PBEsol predicts that a neutral Al-on-Co antisite in RuCoAl2 (space group P4/mmm) (32-atom cell, from the pure elements) has an energy of formation of 1.03 eV.
LDA gives a neutral Ti(Hf) center in TiHfC2 (space group #166) (28-atom cell, from the pure elements) an energy of formation of 0.30 eV.